Computed values

We ran rev-vdW-DF2//r²SCAN+rVV10 on the reaction O-H* + MoOCl4 → O-MoCl4(OH)* (addition across a double bond) on α-cristobalite SiO₂(101) surface with a single-silanol density of 4.9 nm⁻² (1.63 nm² supercell) (remark: not checked against measurements; a higher saddle may lie on the way) and found that its activation barrier relative to the adsorbed state is 1.05 eV, its ETS − E(separated reactants) is 0.29 eV, its Ea,rev is 0.59 eV and its overall activation energy, largest rise from any state to a later one is 1.05 eV.